Simulation summary

| Compound | Symmetry | Case | Method | Remark | Result |
|---|---|---|---|---|---|
| intermetallic Nb5Sn | P2/m | - | PET-OMat-S (machine-learned potential) | - | V/N 18.8 Å³/atom |
| CaLa2Zn | P4/mmm | +0.8% biaxial strain in the (100) plane | GGA-PBEsol | - | V/N 31.7 Å³/atom |
| strontium magnesium fluoride SrMg2F6 | P-31m | - | r2SCAN+D3(BJ) | without LO-TO splitting | ω_max(Γ) 479 cm^-1 |
| rhombohedral V2O3 | - | -3.6% isotropic strain within the (10-10) plane | r²SCAN | without LO-TO splitting | ω_max(Γ) 611 cm^-1 |
| La2SSe2 | Immm | - | GGA-PBEsol | - | total (electronic + ionic) dielectric constant 15.7 |
| copper cadmium iodide CuCdI3 | C2/m | - | rVV10 | - | bulk modulus B0 23 GPa |
| intermetallic TaNb3Mo4 | Pmmm | - | optB88-vdW | - | heat of formation -0.14 eV per atom |
| ScSbO4 | Cmmm | biaxially strained by -3% in the (010) plane, cell otherwise fixed | WC | - | computed minimum vertical band gap 2.279 eV |